First-principles data

- clean Ir(111) surface, F atom (in F5W; bonded to W; F-W 1.89 Å) of the adsorbed product of the step WF6 → WF5* + F*, coverage = 0.98/nm2: r2SCAN on r2SCAN+rVV10 geometries (remark: the product may have lower forms; a charge-transfer final state, so the main line may lie higher) Bader charge of F (with the core hole, counting its charge) 0.03 e, adsorbate's gain of Bader electrons with the core hole (which overstates the charge transfer) 0.84
- Si0.5Ge0.5(100) with all dimers as OH–Si–Ge–H, alternating in orientation along the row, F atom (in F4S, which has no bond to the surface; bonded to S; one of 2 alike) of reacted SF6 (split into F4S (with no bond to the surface) and 2 × F (on Si)), coverage = 0.82/nm2: r2SCAN on r2SCAN+rVV10 geometries (remark: one random arrangement of the alloy; other products may be lower; less sure, as electrons probably drifted into a level that the hole pulls down) Bader charge of F (with the core hole, counting its charge) 0.04 e, adsorbate's gain of Bader electrons with the core hole (which overstates the charge transfer) 0.29
- an extra F atom in amorphous Ru37Ta37N26, in one cell, at the most stable site, with nearby atoms Ta 2.21, Ta 2.22, N 2.53, Ta 2.55 Å away: r2SCAN (remark: a learned potential made the glass) Bader charge of F -0.80 e, rough partial volume of F 0.7 Å³, largest displacement of a host atom (one of Ta) 0.23 Å